| formula | system | functional | remark | solution energy (taking up rutile TiO2 and giving off monoclinic ZrO2) [eV per Ti] |
|---|---|---|---|---|
| polar o-phase (Pca21) ZrO$_{2}$ (111) film with 6 layers of metal ions and vacuum on both sides | polar axis c, with 1 × (OH⁻ added on the positive face and H⁺ added on the negative face), doped with 1 Ti for Zr per 46 Å² cell, dopants in the outermost cation layer at the polarization's positive face | r2SCAN+rVV10 | not checked against measurements | 0.097 |